First-principles data

1. hexagonal AlAuNb (space group P-6m2): GAM bulk resistivity × MFP, basal plane 13.56 10⁻¹⁶ Ω m², ρ$_{0}$ × λ (∥ c) 17.88 10⁻¹⁶ Ω m²
2. tetragonal CuIn$_{2}$Ni (space group P4/mmm): DFT (PBEsol) bulk resistivity × MFP, basal plane 10.84 10⁻¹⁶ Ω m², ρ$_{0}$ × λ (∥ c) 11.70 10⁻¹⁶ Ω m²
3. tetragonal BaSiZn$_{3}$ (space group I4mm): DFT (PBEsol) bulk resistivity × MFP, basal plane 13.18 10⁻¹⁶ Ω m², ρ$_{0}$ × λ (∥ c) 16.96 10⁻¹⁶ Ω m², ν$_{H}$ 0.243, longitudinal acoustic velocity (polycrystalline average) 4.362 km s⁻¹, isotropic aggregate V$_{S}$ 2.543 km s⁻¹, Debye temperature from elastic constants 308.0 K
4. tetragonal CN$_{2}$TiV$_{2}$ (space group I4mm): DFT (PBEsol) bulk resistivity × MFP, basal plane 5.049 10⁻¹⁶ Ω m², ρ$_{0}$ × λ (∥ c) 30.78 10⁻¹⁶ Ω m², ν$_{H}$ 0.241, longitudinal acoustic velocity (polycrystalline average) 9.830 km s⁻¹, isotropic aggregate V$_{S}$ 5.741 km s⁻¹, Debye temperature from elastic constants 916.0 K
5. TaWMoP3 (space group R3): DFT (PBEsol) bulk resistivity × MFP, basal plane 13.10 10⁻¹⁶ Ω m², ρ$_{0}$ × λ (∥ c) 8.291 10⁻¹⁶ Ω m², ν$_{H}$ 0.252, longitudinal acoustic velocity (polycrystalline average) 6.339 km s⁻¹, isotropic aggregate V$_{S}$ 3.649 km s⁻¹, Debye temperature from elastic constants 493.6 K
6. hexagonal AuBaIn (space group P-6m2): r2SCAN meta-GGA bulk resistivity × MFP, basal plane 17.41 10⁻¹⁶ Ω m², ρ$_{0}$ × λ (∥ c) 14.13 10⁻¹⁶ Ω m²
7. rhombohedral PdSi$_{2}$Y (space group R-3m): r2SCAN meta-GGA bulk resistivity × MFP, basal plane 14.72 10⁻¹⁶ Ω m², ρ$_{0}$ × λ (∥ c) 16.82 10⁻¹⁶ Ω m²
8. rhombohedral PtSr$_{2}$Zn (space group R3m): r2SCAN meta-GGA bulk resistivity × MFP, basal plane 20.08 10⁻¹⁶ Ω m², ρ$_{0}$ × λ (∥ c) 22.18 10⁻¹⁶ Ω m²
9. Zr2CuAl (space group I4/mmm): r2SCAN meta-GGA bulk resistivity × MFP, basal plane 15.85 10⁻¹⁶ Ω m², ρ$_{0}$ × λ (∥ c) 17.08 10⁻¹⁶ Ω m²
10. Ca2PtNiGe2 (space group P-4m2): DFT (PBEsol) bulk resistivity × MFP, basal plane 10.26 10⁻¹⁶ Ω m², ρ$_{0}$ × λ (∥ c) 30.72 10⁻¹⁶ Ω m², ν$_{H}$ 0.307, longitudinal acoustic velocity (polycrystalline average) 3.973 km s⁻¹, isotropic aggregate V$_{S}$ 2.096 km s⁻¹, Debye temperature from elastic constants 258.5 K
11. Hf2GaAs3 (space group P-4m2): DFT (PBEsol) bulk resistivity × MFP, basal plane 14.39 10⁻¹⁶ Ω m², ν$_{H}$ 0.254, longitudinal acoustic velocity (polycrystalline average) 4.672 km s⁻¹, isotropic aggregate V$_{S}$ 2.682 km s⁻¹, Debye temperature from elastic constants 338.2 K
12. Hf2NiAu (space group P4mm), on the lattice of Ti2NiAu: DFT (PBEsol) bulk resistivity × MFP, basal plane 11.08 10⁻¹⁶ Ω m², ρ$_{0}$ × λ (∥ c) 14.84 10⁻¹⁶ Ω m²
13. Sr2ScLaIr (space group P4/mmm): DFT (PBEsol) bulk resistivity × MFP, basal plane 31.64 10⁻¹⁶ Ω m², ρ$_{0}$ × λ (∥ c) 29.87 10⁻¹⁶ Ω m², ν$_{H}$ 0.305, longitudinal acoustic velocity (polycrystalline average) 3.487 km s⁻¹, isotropic aggregate V$_{S}$ 1.845 km s⁻¹, Debye temperature from elastic constants 185.1 K
14. tetragonal Al$_{2}$CuTi (space group I-4m2): GAM bulk resistivity × MFP, basal plane 11.20 10⁻¹⁶ Ω m², ρ$_{0}$ × λ (∥ c) 8.208 10⁻¹⁶ Ω m²
15. SrPtCu4 (space group P-6m2): DFT (PBEsol) bulk resistivity × MFP, basal plane 20.02 10⁻¹⁶ Ω m², ρ$_{0}$ × λ (∥ c) 17.57 10⁻¹⁶ Ω m², ν$_{H}$ 0.318, longitudinal acoustic velocity (polycrystalline average) 4.346 km s⁻¹, isotropic aggregate V$_{S}$ 2.247 km s⁻¹, Debye temperature from elastic constants 298.0 K
16. tetragonal AgCuZn$_{2}$ (space group I-4m2): DFT (PBEsol) bulk resistivity × MFP, basal plane 7.726 10⁻¹⁶ Ω m², ρ$_{0}$ × λ (∥ c) 12.67 10⁻¹⁶ Ω m², ν$_{H}$ 0.397
17. MgAuZn2 (space group P4/mmm): vdW-DF2 bulk resistivity × MFP, basal plane 7.587 10⁻¹⁶ Ω m², ρ$_{0}$ × λ (∥ c) 8.195 10⁻¹⁶ Ω m²
18. rhombohedral CHf$_{2}$In (space group R3m): DFT (PBEsol) bulk resistivity × MFP, basal plane 15.54 10⁻¹⁶ Ω m², ρ$_{0}$ × λ (∥ c) 146.8 10⁻¹⁶ Ω m², relative energy E$_{rel}$ (reference: P63/mmc structure) 25.90 meV atom⁻¹
19. trigonal GeW$_{2}$ (space group P-3m1): r2SCAN meta-GGA bulk resistivity × MFP, basal plane 12.74 10⁻¹⁶ Ω m², ρ$_{0}$ × λ (∥ c) 5.903 10⁻¹⁶ Ω m²
20. rhombohedral Lu$_{2}$SeSn (space group R-3m), cell parameters taken from La$_{2}$SnSe: DFT (PBEsol) bulk resistivity × MFP, basal plane 61.66 10⁻¹⁶ Ω m², ρ$_{0}$ × λ (∥ c) 85.37 10⁻¹⁶ Ω m²
21. tetragonal AuPtSn$_{4}$ (space group P4/mmm): DFT (PBEsol) bulk resistivity × MFP, basal plane 14.57 10⁻¹⁶ Ω m², ρ$_{0}$ × λ (∥ c) 10.17 10⁻¹⁶ Ω m², ν$_{H}$ 0.433, longitudinal acoustic velocity (polycrystalline average) 3.259 km s⁻¹, isotropic aggregate V$_{S}$ 1.117 km s⁻¹, Debye temperature from elastic constants 131.8 K
22. tetragonal Au$_{2}$CaMg$_{2}$ (space group I4/mmm): DFT (PBEsol) bulk resistivity × MFP, basal plane 12.32 10⁻¹⁶ Ω m², ρ$_{0}$ × λ (∥ c) 11.35 10⁻¹⁶ Ω m², ν$_{H}$ 0.361, longitudinal acoustic velocity (polycrystalline average) 3.451 km s⁻¹, isotropic aggregate V$_{S}$ 1.608 km s⁻¹, Debye temperature from elastic constants 192.7 K
23. tetragonal GaMgTaZn (space group I-4m2), cell parameters taken from TaZnGaAl: DFT (PBEsol) bulk resistivity × MFP, basal plane 12.93 10⁻¹⁶ Ω m², ρ$_{0}$ × λ (∥ c) 8.536 10⁻¹⁶ Ω m²
24. tetragonal AgCuIr (space group P4/nmm): DFT (PBEsol) bulk resistivity × MFP, basal plane 5.940 10⁻¹⁶ Ω m², ρ$_{0}$ × λ (∥ c) 21.43 10⁻¹⁶ Ω m², ν$_{H}$ 0.359, longitudinal acoustic velocity (polycrystalline average) 4.435 km s⁻¹, isotropic aggregate V$_{S}$ 2.079 km s⁻¹, Debye temperature from elastic constants 289.2 K